DFT results

DFT-r2SCAN predicts that BiRu₂O₆ (P-31m, #162) has a volume per atom of 12.8 A^3/atom.